Computed values

When Sr3YCoO6 (R-3c) is calculated with r2SCAN + spin-orbit coupling, the energy separation of the spin-split valence bands is 0.00 meV, the linear spin-splitting coefficient for holes is 0.00 eV Å, the conduction-band spin splitting Δc is 0.00 meV and the conduction-band spin-splitting constant α is 0.00 eV Å.
We ran r2SCAN + spin-orbit coupling on SrPb3Br8 (#166) and found that its energy separation of the spin-split valence bands is 0.00 meV, its linear spin-splitting coefficient for holes is 0.00 eV Å, its conduction-band spin splitting Δc is 0.00 meV and its conduction-band spin-splitting constant α is 0.00 eV Å.
When Ac2(CN2)Se2 (#12) is calculated with r2SCAN + spin-orbit coupling, the energy separation of the spin-split valence bands is 0.00 meV, the linear spin-splitting coefficient for holes is 0.00 eV Å, the conduction-band spin splitting Δc is 0.00 meV and the conduction-band spin-splitting constant α is 0.00 eV Å.
When AgAsS2O8 (R-3) is calculated with r2SCAN + spin-orbit coupling, the energy separation of the spin-split valence bands is 0.00 meV, the linear spin-splitting coefficient for holes is 0.00 eV Å, the conduction-band spin splitting Δc is 0.00 meV and the conduction-band spin-splitting constant α is 0.00 eV Å.
We ran r2SCAN + spin-orbit coupling on SrCa2MgBr8 (#10) and found that its energy separation of the spin-split valence bands is 0.00 meV, its linear spin-splitting coefficient for holes is 0.00 eV Å, its conduction-band spin splitting Δc is 0.00 meV and its conduction-band spin-splitting constant α is 0.00 eV Å.
We ran r2SCAN + spin-orbit coupling on C3H5N7O7 (#7) and found that its energy separation of the spin-split valence bands is 1 meV and its conduction-band spin splitting Δc is 0.00 meV.
When ZnSnGe2Cl8 (P-1) is calculated with r2SCAN + spin-orbit coupling, the energy separation of the spin-split valence bands is 0.00 meV, the linear spin-splitting coefficient for holes is 0.00 eV Å, the conduction-band spin splitting Δc is 0.00 meV and the conduction-band spin-splitting constant α is 0.00 eV Å.
When Ba2Pd(AsO4)2 (#12) is calculated with r2SCAN + spin-orbit coupling, the energy separation of the spin-split valence bands is 0.00 meV, the linear spin-splitting coefficient for holes is 0.00 eV Å, the conduction-band spin splitting Δc is 0.00 meV and the conduction-band spin-splitting constant α is 0.00 eV Å.